Calculated properties

* α-yttrium trialuminide: DFT-PBEsol resistivity from phonons at 300 K (in the basal plane) 24.59 μΩ cm, resistivity from phonons at 300 K (along c) 11.61 μΩ cm, electron-phonon coupling constant λ 0.287, electrons' mean free path at 300 K 10.39 nm
* WPt2Cu [P4/mmm]: DFT-r2SCAN resistivity from phonons at 300 K (in the basal plane) 11.20 μΩ cm, resistivity from phonons at 300 K (along c) 10.93 μΩ cm, electron-phonon coupling constant λ 0.362, electrons' mean free path at 300 K 12.64 nm
* LaNiSi2 [R3m]: DFT-PBEsol resistivity from phonons at 300 K (in the basal plane) 34.98 μΩ cm, resistivity from phonons at 300 K (along c) 54.94 μΩ cm, electron-phonon coupling constant λ 0.424, electrons' mean free path at 300 K 4.681 nm
* ScHfN2 [R-3m]: DFT-r2SCAN resistivity from phonons at 300 K (in the basal plane) 10.92 μΩ cm, resistivity from phonons at 300 K (along c) 10.93 μΩ cm, electron-phonon coupling constant λ 0.438, electrons' mean free path at 300 K 9.811 nm
* tetragonal YAuNiGe2 [I-4m2, tetragonal], on the lattice of YCuNiGe2: DFT-PBEsol resistivity from phonons at 300 K (in the basal plane) 21.33 μΩ cm, resistivity from phonons at 300 K (along c) 10.06 μΩ cm, electron-phonon coupling constant λ 0.369, electrons' mean free path at 300 K 8.655 nm
* tetragonal Ti2Ru4NiAl3 [P4mm, tetragonal]: DFT-r2SCAN resistivity from phonons at 300 K (in the basal plane) 17.11 μΩ cm, resistivity from phonons at 300 K (along c) 40.73 μΩ cm, electron-phonon coupling constant λ 0.265, electrons' mean free path at 300 K 9.129 nm
* hexagonal dimagnesium germanide [P-62m, hexagonal]: DFT-r2SCAN resistivity from phonons at 300 K (in the basal plane) 78.28 μΩ cm, resistivity from phonons at 300 K (along c) 26.26 μΩ cm, electron-phonon coupling constant λ 0.418, electrons' mean free path at 300 K 7.940 nm
* hexagonal Ti2NAs [P63/mmc, hexagonal], on the lattice of Ti2NP: DFT-PBEsol resistivity from phonons at 300 K (in the basal plane) 18.94 μΩ cm, resistivity from phonons at 300 K (along c) 18.76 μΩ cm, electron-phonon coupling constant λ 0.194, electrons' mean free path at 300 K 13.29 nm
* tetragonal ZrRu4Al3 [P4/mmm, tetragonal]: DFT-r2SCAN resistivity from phonons at 300 K (in the basal plane) 15.28 μΩ cm, resistivity from phonons at 300 K (along c) 15.13 μΩ cm, electron-phonon coupling constant λ 0.344, electrons' mean free path at 300 K 6.678 nm
* trigonal HfTi2ZrN4 [P3m1, trigonal], on the lattice of HfTi2MoN4: DFT-r2SCAN resistivity from phonons at 300 K (in the basal plane) 37.62 μΩ cm, resistivity from phonons at 300 K (along c) 12.87 μΩ cm, electron-phonon coupling constant λ 0.467, electrons' mean free path at 300 K 6.049 nm
* tetragonal Mg5Co [P4/mmm, tetragonal]: DFT-r2SCAN resistivity from phonons at 300 K (in the basal plane) 6.481 μΩ cm, resistivity from phonons at 300 K (along c) 6.263 μΩ cm, electron-phonon coupling constant λ 0.172, electrons' mean free path at 300 K 22.41 nm
* HfZrCSb [P63mc]: DFT-r2SCAN resistivity from phonons at 300 K (in the basal plane) 22.37 μΩ cm, resistivity from phonons at 300 K (along c) 34.48 μΩ cm, electron-phonon coupling constant λ 0.562, electrons' mean free path at 300 K 5.448 nm
* Nb4C2SnS [P-6m2]: DFT-r2SCAN resistivity from phonons at 300 K (in the basal plane) 19.23 μΩ cm, resistivity from phonons at 300 K (along c) 59.19 μΩ cm, electron-phonon coupling constant λ 0.519, electrons' mean free path at 300 K 5.776 nm
* LaCuAl6 [P4/mmm]: DFT-r2SCAN resistivity from phonons at 300 K (in the basal plane) 20.27 μΩ cm, resistivity from phonons at 300 K (along c) 33.50 μΩ cm, electron-phonon coupling constant λ 0.287, electrons' mean free path at 300 K 11.44 nm
* tetragonal CaPdAuAg [I-4m2, tetragonal]: DFT-r2SCAN resistivity from phonons at 300 K (in the basal plane) 7.383 μΩ cm, resistivity from phonons at 300 K (along c) 6.092 μΩ cm, electron-phonon coupling constant λ 0.173, electrons' mean free path at 300 K 22.86 nm
* tetragonal RhPd3 [I4/mmm, tetragonal], on the lattice of RhCu3: DFT-r2SCAN resistivity from phonons at 300 K (in the basal plane) 6.465 μΩ cm, resistivity from phonons at 300 K (along c) 9.406 μΩ cm, electron-phonon coupling constant λ 0.318, electrons' mean free path at 300 K 8.587 nm